Calculated properties

The reaction Ru(tmm)(CO)3 → Ru(tmm)(CO)2* + CO (Ru(tmm)(CO)3 = tricarbonyl(trimethylenemethane)ruthenium) at a full inhibitor layer of (dimethylamino)trimethylsilane (bound by SiMe3(NMe2) + H* → SiC3H9* + C2H7N; 2.3 per nm²), less one molecule per cell, on rutile SnO2(110) with 4.7 nm⁻² terminal OH and 4.7 nm⁻² bridging OH (supercell area of 1.29 nm²) was studied in r2SCAN+rVV10 (remark: an unconfirmed saddle; sensitive to the slab's thickness), where its reacting Ru-O distance at the transition state equals 2.62 Å and its reacting Ru-C distance at the transition state equals 2.63 Å.